DFT results

| Formula | System | Functional | Remark | Result |
|---|---|---|---|---|
| otherwise clean Si(001)-2×1 | band of the Ge-H stretch of GeH bonded to three Si (2 modes per cell) at the reacting site before the step H* + H* → H2(g) (at neighbouring atoms of two dimers in one row (Ge-H and Ge-H)), 2.4 nm² cell | rev-vdW-DF2 | - | average interatomic distance in the bonds that stretch 1.553 Å |
| Ge(100)-(2×1), with one OH and one H on each dimer, and every OH on the same side of the row | band of the Ge-O stretch of OH bonded to Ge (2 modes per cell) at the reacting site after the step O-H* + SiMe3(NMe2) → O-SiMe3* + HNMe2, 1.3 nm² cell | DFT (PBEsol) | the product may have lower forms | average interatomic distance in the bonds that stretch 1.799 Å |
| hydroxyl-covered (0001) face of alpha-Al2O3 with 15.3 bridged OH groups/nm² | band of the symmetric C-H stretch of CH3 bonded to N (2 modes per cell) at the reacting site after the step O-H* + SiMe2(NMe2)2 → O-SiMe2(NMe2)* + HNMe2, cell covering 1.4 square nanometres | r²SCAN+rVV10 | the product may have lower forms | average interatomic distance in the bonds that stretch 1.100 Å; longitudinal Cartesian force constant between the bonded atoms 27.5 eV/Å² |
| OH-covered monoclinic HfO2(-111) (2.3 terminal OH nm⁻², 2.3 bridging OH nm⁻²) | band of the O-H stretch of OH bonded to two Hf (one mode per cell) at the reacting site before the step O-HfCl3* + H2O → O-HfCl2(OH)* + HCl (earlier: HfCl4 binds at O-H and loses Cl as HCl), cell covering 1.3 square nanometres | rev-vdW-DF2 | - | average interatomic distance in the bonds that stretch 0.973 Å |
| a-Ta2O5 surface at a coverage of 4.7 OH/nm² | band of the Ta-O stretch of OH bonded to Ta (mixed with the bend of OH bonded to Ta; the lower in wavenumber of 2 such; one mode per cell), cell covering 1.3 square nanometres | rev-vdW-DF2 | one small patch, and a learned potential made the glass | average interatomic distance in the bonds that stretch 1.988 Å |
| a-SiO2 surface at a coverage of 4.1 OH/nm² | band of the antisymmetric C-H stretch of CH2 bonded to C and Si (mixed with the antisymmetric C-H stretch of CH2 bonded to two C; one mode per cell) at the reacting site after the step O-H* + Si(nPr)Cl3 → O-Si(nPr)Cl2* + HCl, cell covering 1.5 square nanometres | r²SCAN+rVV10 | one small patch, and a learned potential made the glass; the product may have lower forms | average interatomic distance in the bonds that stretch 1.097 Å; longitudinal Cartesian force constant between the bonded atoms 29.1 eV/Å²; contrib. of named motion to band 68 % |
| clean (110) surface of molybdenum | band of the antisymmetric C-H stretch of CH3 bonded to C (2 modes per cell) at the reacting site after the step EtSH → SEt* + H* (EtSH dissociates at a bond to H), cell covering 1.1 square nanometres | r²SCAN+rVV10 | the product may have lower forms | average interatomic distance in the bonds that stretch 1.093 Å; longitudinal Cartesian force constant between the bonded atoms 29.8 eV/Å² |
| H/Si0.5Ge0.5(100)-(2×1) with two H per dimer (one on each atom) | band of the antisymmetric C-H stretch of CH3 bonded to Si (6 modes per cell) at the reacting site after the step Si-H* + SiMe3(NMe2) → Si-SiMe3* + HNMe2, cell covering 1.2 square nanometres | rev-vdW-DF2 | one random arrangement of the alloy; the product may have lower forms | average interatomic distance in the bonds that stretch 1.103 Å |
| otherwise H-covered 4H-SiC(000-1) with bilayer steps | band of the antisymmetric Si-H stretch of SiH3 bonded to Si (one mode per cell) at the reacting site after the step SiH4(g) → SiH3* + H* (at an atom of a step's edge and the lower terrace's nearest (bare Si and bare C); with very narrow terraces), cell covering 2.6 square nanometres | rev-vdW-DF2 | the product may have lower forms | average interatomic distance in the bonds that stretch 1.498 Å |
| GaN(10-10) surface with each top-layer Ga capped by one NH2 and each top-layer N by one H | band of the symmetric N-H stretch of weakly hydrogen-bonded NH2 bonded to Ga (6 modes per cell), cell covering 1.0 square nanometres | r²SCAN+rVV10 | - | average interatomic distance in the bonds that stretch 1.019 Å; longitudinal Cartesian force constant between the bonded atoms 39.2 eV/Å²; dHB(H···N) 2.25 Å |
| clean (0001) surface of ruthenium | band of the Al-Cl stretch of Cl bonded to Al (one mode per cell) at the reacting site after the step AlCl3 → AlCl2* + Cl*, cell covering 1.0 square nanometres | rev-vdW-DF2 | the product may have lower forms | average interatomic distance in the bonds that stretch 2.111 Å |
| β-Si3N4(0001) (NH2: 6.0 nm⁻², NH: 6.0 nm⁻²) | band of the C-H stretch of CH3 bonded to N (the lower in wavenumber of 2 such; 2 modes per cell) at the reacting site after the step N-H* + SiMe3(NMe2) → N-SiMe2(NMe2)* + CH4, cell covering 1.5 square nanometres | rev-vdW-DF2 | the product may have lower forms | average interatomic distance in the bonds that stretch 1.112 Å |
| AlN(10-10) surface with each top-layer Al capped by one NH2 and each top-layer N by one H | band of the antisymmetric N-H stretch of weakly hydrogen-bonded NH2 bonded to Al and Mo (one mode per cell) at the reacting site after the step N-H* + MoO2Cl2 → N-MoO2Cl* + HCl, cell covering 0.9 square nanometres | DFT (PBEsol) | the product may have lower forms | average interatomic distance in the bonds that stretch 1.031 Å |